DFT results

With RPBE-D3//r2SCAN+rVV10, we obtain for Mo(CO)₆ on the silanol-free α-quartz SiO₂(0001) surface terminated by Si–O–Si bridges (coverage 0.70 per nm², intact) (remark: not checked against measurements) a ΔE_ads (negative means binding) of -0.39 eV. Calculations on Pt(MeCp)Me3 adsorbed on bare Mo(110) (coverage 0.89 per nm², intact) with rev-vdW-DF2 (remark: the same calculation in r2SCAN+rVV10 missed its lab check; partly dissociated, with a bond stretched by over 18%) yield a ΔE_ads (negative means binding) of -3.61 eV. With rev-vdW-DF2//r2SCAN+rVV10, we obtain for CO adsorbed on bare Ge(100), with buckled dimers (p(2×2)) (coverage 0.78 per nm², intact) (remark: the same calculation in r2SCAN+rVV10 missed its lab check) a ΔE_ads (negative means binding) of -0.65 eV. With ωB97M-V//r2SCAN+rVV10, we obtain for MgCp2 adsorbed on bare MgO(100) (coverage 0.71 per nm², intact) (remark: not checked against measurements) a ΔE_ads (negative means binding) of -0.63 eV. Calculations on C₂H₄/Ir(111) with optB88-vdW//rev-vdW-DF2 (remark: the same calculation in rev-vdW-DF2 missed its lab check) yield a binding energy to the surface (negative if bound) of -1.35 eV and an energy of formation from CH₄(g) and H₂(g) of 0.97 eV. Calculations on B₂H₆ on O-capped TiN(111), one full O layer on the next layer's N sites (coverage 1.08 per nm², intact) with rev-vdW-DF2 (remark: not checked against measurements; an idealized termination) yield a ΔE_ads (negative means binding) of -0.22 eV. Calculations on CH₃OH on Si-terminated NbSi₂(10-12) with rev-vdW-DF2 (remark: this method missed its lab check) yield a binding energy to the surface (negative if bound) of -0.61 eV and an E_form (ref. CH₄(g), H₂O(g), H₂(g)) of 0.56 eV. With RPBE//rev-vdW-DF2, we obtain for C2H6 adsorbed on Al/Ni-terminated NiAl(110) (remark: the same calculation in rev-vdW-DF2 missed its lab check) a binding energy to the surface (negative if bound) of 0.10 eV and an energy of formation from CH₄(g) and H₂(g) of 0.93 eV. Calculations on I2 on Si-terminated hexagonal MoSi₂(10-11) with r2SCAN+rVV10//rev-vdW-DF2 (remark: the same calculation in rev-vdW-DF2 missed its lab check; some starts fell apart, so it may be short-lived) yield a binding energy to the surface (negative if bound) of -0.96 eV and an energy of formation from HI(g) and H₂(g) of -0.86 eV. Calculations on H₂_ad on the NiSi(111) facet terminated by both Ni and Si and already bearing H adatoms at an areal density of 5.2 nm⁻² (1.16 nm² cell) with optB88-vdW//rev-vdW-DF2 (remark: the same calculation in rev-vdW-DF2 missed its lab check on clean surfaces; the search may have missed a lower arrangement of the layer) yield a binding energy to the surface (negative if bound) of -0.02 eV. With rev-vdW-DF2, we obtain for SiClF₃ on tetragonal WSi₂(112) with Si termination (remark: this method missed its lab check) a binding energy to the surface (negative if bound) of -0.28 eV and a formation energy relative to HF(g), SiH₄(g), HCl(g) and H₂(g) of -4.92 eV. With rev-vdW-DF2//r2SCAN+rVV10, we obtain for CH4 adsorbed on fluorinated β-Ga2O3(010), with 2.9 terminal F and 8.7 bridging F per nm² (coverage 0.73 per nm², intact) (remark: not checked against measurements; the surface is metastable, as it has a lower form) a ΔE_ads (negative means binding) of -0.19 eV.